Simulation summary

| Formula | Method | Interface energy [J/m²] |
|---|---|---|
| film of TiRu on GaAs(001) | DFT (r2SCAN) | 1.21 |
| film of IrSi on Si(111), with F segregation | DFT (r2SCAN) | -0.33 |
| film of VPd$_3$ on InGaP$_2$(001) | DFT (r2SCAN) | 0.01 |
| film of NbCr$_2$ on InGaP$_2$(110) | DFT (r2SCAN) | 0.42 |